Computed values

tantalum nitride [#189], S trapped at a vacancy of Ta, lowest-energy Ta site, S coordinated by 1 Ta and 3 N | r²SCAN | net Bader charge of sulfur: -0.51 e | QTAIM atomic basin volume of S: 17.0 Å3
surface-bound atomic phosphorus on rhodium (111), P at 1.8 at./nm², strongest binding site | rev-vdW-DF2 | maximum displacement of the host atoms: 0.11 Å | lattice distortion energy of the host: 0.16 eV
gas-phase WH(CH3)5 + AlH3 ligand-exchange product complex before dissociation into WH2(CH3)4 and AlH2(CH3), singlet spin state | ωB97X-D3(BJ) | length of the W–C bond that is cleaved in the reaction: 4.10 Å | MBO(W–C) for the bond broken during the reaction: 0.00 | length of the Al–H bond that is cleaved in the reaction: 2.09 Å | MBO(Al–H) for the bond broken during the reaction: 0.13 | separation of the tungsten and hydrogen atoms between which the reaction forms a bond: 1.71 Å | Mayer bond order for the tungsten–hydrogen bond established in the course of the reaction: 0.77
β-Si3N4(0001) with 6.0 NH2 and 6.0 NH per nm², etch step (*N)2(*NH)SiF + HF(g) + NH3(g) → (*N)2SiF2···*NH2 + NH3(g) (HF adding across the Si-N back bond (to *NH), with NH3 as the proton's relay), 1.50 nm² cell | transition-state theory on rev-vdW-DF2//r2SCAN+rVV10 (remark: r2SCAN+rVV10 missed its lab check on barriers) | lg(k/s⁻¹) at 25 °C, reactant already adsorbed: -13.2 | lg(k/s⁻¹) at 250 °C, reactant already adsorbed: -2.5 | lg(k/s⁻¹) at 600 °C, reactant already adsorbed: 3.1
a-InGaO (In:Ga = 3:1), Ga atom (neighbours O at 1.83, 1.91, 1.93, 1.96 and 2.16 Å; nearest metal In at 3.13 Å; 2.69 Å from the defect) at interstitial H (charge +1; as a hydroxyl; nearest metals In at 2.6 Å, Ga at 2.6 Å, Ga at 2.7 Å, In at 2.9 Å and In at 2.9 Å) | r²SCAN (remark: not checked against measurements; a learned potential made the glass; without the cell's charged background, about 0.2 eV higher per unit of positive charge; with the core hole its sign may differ) | initial-state Ga 1s core-level binding energy shift relative to the Ga average in the defect-free film: 0.11 eV | ΔEB(Ga 1s, initial state) with respect to the same site in the defect-free cell: 0.46 eV
antimony telluride, recoiling Te atom, tetradymite structure, 3-fold coordinated by Sb, 140-atom supercell at 0 K, r2SCAN+rVV10 lattice constants, recoil ~3° from [000-1] and 121° from a bond direction, impact parameter 2.2 Å with the Sb atom 4.8 Å ahead, single trajectory at 11.9 eV recoil energy | r2SCAN molecular dynamics | number of surviving Sb vacancies: 0.00 | number of surviving Te vacancies: 1 | final count of defect atoms (interstitials + shifted atoms + antisites): 2 | like-atom replacement count: 0.00 | final PKA distance d_final from its starting site: 5.6 Å
reaction N2* → 2 N* on Sc/Si-terminated ScSi(010) (axes c < a < b) | harmonic transition-state theory on optB88-vdW//rev-vdW-DF2 (remark: the same calculation in rev-vdW-DF2 missed its lab check on barriers; a lower minimum than the products' lies just after the saddle; an earlier saddle may be higher; no saddle was found on the path) | log10 kb (s⁻¹ per site, unit coverages) at 300 °C: 1.4
tetragonal P42/nmc Hf0.5Zr0.5O2 with C occupying 1.56% of anion sites and compensating V_O on 1.56% of O sites, relaxed lattice parameters and positions (zero stress), one Hf16Zr16CO62 SQS, no configurational averaging | HSE06 on r2SCAN+rVV10 geometries (remark: not checked against measurements) | computed energy gap (counting any defect levels): 4.04 eV
gas-phase silylation Ir(hfac)(CO)2 + Si2H6 → Ir(SiH3)(CO)2 + SiH3OC(CF3)(CHC(CF3)(O)), hfac: hexafluoroacetylacetonate | r2SCAN-D4//ωB97X-D3(BJ) (remark: not checked against measurements) | TS enthalpy at 298 K relative to separated reactants (singlet pathway, step 1 of 2): 68.9 kJ/mol
amorphous In-Ga-Zn oxide (In:Ga:Zn = 2:3:1), Ga atom (neighbours O at 1.84, 1.87, 1.88 and 1.90 Å; nearest metal Ga at 2.96 Å), defect-free, quenched sample 4 | LAK ΔSCF on r2SCAN geometries (remark: not checked against measurements; a learned potential made the glass) | Ga 2p core-level binding energy shift relative to the Ga average in the defect-free film: 0.39 eV
clean β-Ga2O3 (010) surface, ordered monolayer of the amine C6H7N (R-NH2 → RNH2*, R = phenyl), molecular coverage 1.46 nm⁻², 1 per periodic cell | rev-vdW-DF2 (remark: not checked against measurements; the uncoated surface has a lower, rebuilt form) | energy of reaction per attached molecule starting from the unfunctionalised substrate and the gas (negative if downhill): -1.91 eV | area-normalized reaction energy with respect to the uncoated substrate and the vapor (negative values favorable): -2.8 eV/nm²
a Si dangling bond (backed by three Si) with added F near the interface of HfSiO4 on Si(001), 0.6 Å into the Si from interface 2, the lower (001) face of Si against HfSiO4 | HSE06 (remark: one site in one model; the site was built around H, so may be tight; a lower structure may be missing; not checked against measurements) | ΔE_pass (molecular F2 reference, EF at Si midgap, negative if exothermic): -4.88 eV | energy change on passivation by HF, giving off 1/2 H2, with the Fermi level at the centre of the silicon band gap (negative if energy is released): -1.97 eV